* Cs2TiI2Br4 in I4/mmm, tetragonal: DFT (PBEsol) ΔEf -1.58 eV/atom
* Mo2NiAl3 in R-3m, rhombohedral: r2SCAN+rVV10 ΔEf -0.38 eV/atom
* LaSc2NO2 in P-3m1, trigonal: r2SCAN meta-GGA ΔEf -2.86 eV/atom
* Cd3HgSTe3 in P3m1, trigonal: PET-MAD-S 1.6 (machine-learned potential) ΔEf -0.51 eV/atom
* InAl3As3Sb in P3m1: PET-OMat-S (machine-learned potential) ΔEf -0.30 eV/atom
* Rh4Sb3AsSe4 in R3: SevenNet-l3i5+D3(BJ) (machine-learned potential) ΔEf -0.60 eV/atom
* HfNi2Si2 in I4/mmm, tetragonal: TPSS (remark: doubtful: it includes the strain energy of another functional's geometry) ΔEf -0.79 eV/atom
* CsRbPb2F6 in Pm, monoclinic: r2SCAN meta-GGA ΔEf -2.66 eV/atom
* NbVF6 in I4/mmm: rMS-RPBEl (remark: doubtful: it includes the strain energy of another functional's geometry) ΔEf -2.70 eV/atom
* HfTiFe4 in F-43m, cubic: SevenNet-0 (machine-learned potential) ΔEf -0.39 eV/atom
* Heusler TiRu2Al in Fm-3m, cubic: OFR2 ΔEf -0.77 eV/atom
* KRuF6 (potassium hexafluororuthenate(V)) in P312, trigonal: HSE06 hybrid DFT ΔEf -2.27 eV/atom
* ScPtCu in I4mm, tetragonal: PET-OMat-S (machine-learned potential) ΔEf -0.74 eV/atom
* LaZr3 in Cmmm, orthorhombic: DFT-LDA (remark: doubtful: it includes the strain energy of another functional's geometry) ΔEf 0.16 eV/atom
* TaNbMo8 in P-1, triclinic: HSE06 hybrid DFT ΔEf -0.10 eV/atom
* Al5P3As2 in I-4m2, tetragonal: DFT-LDA ΔEf -0.54 eV/atom